DFT-PBEsol gives LaGaSe2 (space group Pm) a bulk modulus of 66 GPa.

r2SCAN+D3(BJ)-ATM+SOC predicts that a (110)-oriented surface of Y2ZnAl (space group Fm-3m) (10.0-Å-thick slab) has a work function of 3.61 eV.

Experiment gives SrTiO3 (Pm-3m) a = 3.906 Å. DFT-HSE06 predicts that cubic SrTiO3 (space group Pm-3m) has a lattice constant a of 3.895 Å.

DFT-HSE06 predicts that Au6In3Sb2 (space group P2_1/c) has a density of states within about 0.4 eV of the Fermi level of 0.275 states/eV per atom.

r2SCAN+SOC predicts that a nanosheet of As3Se4 has a work function of 4.53 eV.

TM predicts that the (111) surface of L12 Pt3In (space group Pm-3m) (9.2 Å film) has a density of states within about 0.2 eV of the Fermi level of 0.911 states/eV per atom.

DFT-r2SCAN predicts that SrNi3 (space group R-3m) has a volume of 15.4 Å³/atom.

DFT-PBEsol predicts that a (10-10)-oriented surface of LiTiTe2 (space group P-3m1) (10.1-Å-thick slab) has a net moment of 0.12 μB/atom.